compound; space group; case; theory; result
B₅PAsSb₃; R3m; -; HSE06 hybrid DFT; calculated min. direct gap 1.784 eV
YGaAl₃N₅; Imm2; +1.5% biaxial strain in the (100) plane, other dimensions held; DFT (PBEsol); "energy relative to the unstrained structure 6.904 meV per atom; ⟨σ_∥⟩ (tension positive) 6.000 GPa"